Simulation summary

At the r2SCAN shifted to the HSE06 gap level, PbAg₂P₂O₇ (P1̄) shows a refractive index at long wavelengths of 1.84, an electronic permittivity of 3.38, a refractive index at 589 nm of 1.87, a birefringence at long wavelengths of 0.019, a birefringence at 589 nm of 0.020 and a Abbe number of 40.